When Ta (space group Im-3m, No. 229) (uniaxial tension along [100] superimposed on a constant hydrostatic pressure of 4 GPa, other stress components relaxed, stress and strain relative to the hydrostatic state) is calculated with DFT (r2SCAN), the ΔV/V_0 at 1% tensile strain is 0.2 %, the ΔV/V_0 at 2.5% tensile strain is 0.6 %, the ΔV/V_0 at 5% tensile strain is 1.4 %, the ΔV/V_0 at 7.5% tensile strain is 2.0 %, the ΔV/V_0 at 10% tensile strain is 2.7 % and the ΔV/V_0 at 12.5% tensile strain is 3.3 %. When the gas-phase dissociative electron attachment e⁻ + Si(NMe2)3(OH) → Si(NMe2)3⁻ + OH is calculated with PBE0-D3(BJ)//ωB97X-D3(BJ) (remark: not checked against measurements), the 0 K thermochemical threshold energy is 4.58 eV.